DFT results

| crystal | symmetry | method | remark | result |
|---|---|---|---|---|
| PdPtZn4 | C2/m | r2SCAN | metallic, and in good metals electrons carry most of the heat | ratio of bulk modulus to shear modulus 3.14; longitudinal wave speed cL 4.37 km/s; transverse sound velocity 2.07 km/s; average sound velocity 2.33 km/s; characteristic Debye temperature Θ 287 K; κL,min 0.81 W/m-K |
| RbK2AlP2 (rubidium potassium aluminum phosphide) | Ibam, #72 | r2SCAN+rVV10 | - | Vzz(Rb) -11.9 ×10²¹ V/m²; Rb quadrupolar asymmetry parameter ηQ 0.04; absolute value of eQV_zz/h at the rubidium nucleus 38.4 MHz; highest pure quadrupole resonance frequency of rubidium 19.2 MHz; Vzz(K) -3.38 ×10²¹ V/m²; K quadrupolar asymmetry parameter ηQ 0.67 |